Computed values

Calculations on CaPbC2O6 (R-3) with LDA yield a formation energy of -2.14 eV/atom.
With LDA, we obtain for TaZr2C (Cmmm) (remark: doubtful: it includes the strain energy of another functional's geometry) a formation energy of -0.31 eV/atom.
With PBEsol, we obtain for Ta2VWC3 (Cm) a formation energy of -0.53 eV/atom.
With PET-OMAD-S (machine-learned potential), we obtain for InAl5As4Sb2 (P3m1) a formation energy of -0.26 eV/atom.